Simulation summary

Formula & Symmetry & System & measured & Method & Theoretical smallest direct gap [eV] \\
\hline
orthorhombic Tl2PdF3Cl & Amm2, #38 & - & - & HSE06 hybrid DFT & 3.195 \\
C4H5N3Se & P-1 & - & - & HSE06+D3(BJ) & 4.694 \\
chalcopyrite ZnSiP2 & I-42d & -1.6% biaxial strain in the (110) plane & unstrained ZnSiP2 (I-42d): smallest direct gap 2.96 eV (298 K) & evGW0@r2SCAN & 1.862 \\
monoclinic GeCl3F3Si & C2/m, #12 & - & - & HSE06+D3 & 6.408 \\